Simulation summary

When the 57Fe Mössbauer spectrum of NaBaFe4As4 [Cmmm] is calculated with r2SCAN meta-GGA, the chemical isomer shift of Fe relative to metallic α-iron is 0.34 mm/s, the Fe quadrupole splitting is 0.59 mm/s, the Vzz at the Fe nucleus is 3.14 ×10²¹ V/m², the Fe-site field-gradient asymmetry parameter is 0.92 and the sphere-integrated spin moment of Fe is 2.90 μB.